Calculated properties

r²SCAN predicts that the coherent twin boundary on (111) in CdS in F-43m (a rotation twin) has a normal displacement across the fault (positive for expansion) of -0.004 Å and a fault-induced potential step ΔV (electron potential energy), crossing towards the cation face of 0.037 eV.
binary-encounter-Bethe (BEB) theory on Hartree-Fock orbitals with an ωB97M-V threshold predicts that gaseous ScH (name: scandium monohydride) (remark: not checked against measurements; its ionization threshold is unsure; Hartree-Fock's electronic state may differ from DFT's; a ground state's spin is unsure; spin-contaminated) has a Maxwellian EII rate coefficient at kT_e = 2 eV of 1.8e-15 m³/s, a Maxwellian EII rate coefficient at kT_e = 3 eV of 7.2e-15 m³/s, a Maxwellian EII rate coefficient at kT_e = 5 eV of 2.5e-14 m³/s and a Maxwellian EII rate coefficient at kT_e = 10 eV of 7.3e-14 m³/s.
LAK on r2SCAN geometries gives an In atom (with a share of the trapped electrons; neighbours O at 2.02, 2.03 and 2.12 Å; nearest metal Ga at 2.80 Å; 1.83 Å from the defect) at an O vacancy (charge 0; the missing O was bonded to 2 In and 1 Ga; nearest metals In at 1.7 Å, Ga at 1.7 Å, In at 1.8 Å, Zn at 3.4 Å and In at 3.8 Å) in low-density non-crystalline InGaZnO4 (mass density 4.75 g/cm³) (remark: such values missed their lab check, which had only other elements; a learned potential made the glass) an indium-115 quadrupolar coupling C_Q of -236 MHz and an asymmetry parameter η of the electric field gradient tensor of 0.76.
r²SCAN gives an extra Mo atom in amorphous Ni50Ta50 (relaxed from the largest voids, mean over sites) (remark: not checked against measurements; a learned potential made the glass) a solution energy referenced to bulk Mo of 0.86 eV and a formation energy of the saddle-point configuration of the lowest-barrier hop, with μ_Mo = E(bulk Mo) of 2.34 eV.
optB88-vdW//rev-vdW-DF2 predicts that NH3 on Mo(110) with 10.7 preadsorbed F atoms per nm² (1.12 nm² cell) (remark: the same calculation in rev-vdW-DF2 missed its lab check on clean surfaces; the layer has a lower arrangement that the search missed) has a chemisorption or physisorption energy (negative if bound) of -1.30 eV and a ΔE_ads relative to the clean surface (positive = weaker adsorption) of -0.18 eV.
r2SCAN+rVV10 predicts that a freestanding ZrO2 membrane with (100) faces and 6 cation layers, derived from the antipolar orthorhombic Pbca polymorph (indexed on a 10.1 × 5.3 × 5.1 Å cell, with 3 H2O taken up on each face per 27 Å² cell) (remark: this method missed its lab check) has a surface energy per unit area (mean of both faces, relative to the crystal and free H2O at 0 K) of -0.5 J m⁻² and a binding energy per adsorbed H2O relative to the pristine film (negative for favorable binding) of -1.463 eV.
scalar-relativistic LDA gives a neutral Zn atom interacting with a neutral Ga atom in vacuum (lowest electronic state found, head-on collision, by centre-of-mass energy) (remark: not checked against measurements) a turning-point distance for a collision energy of 1 eV of 1.889 Å, a turning-point distance for a collision energy of 3 eV of 1.731 Å, a turning-point distance for a collision energy of 10 eV of 1.494 Å, a turning-point distance for a collision energy of 30 eV of 1.253 Å, a turning-point distance for a collision energy of 100 eV of 1.000 Å and a turning-point distance for a collision energy of 300 eV of 0.786 Å.
RPBE predicts that the Σ11 (332)[1-10] symmetric tilt grain boundary in rock-salt TiN (remark: not checked against measurements) has a grain boundary energy of 1.964 J m⁻².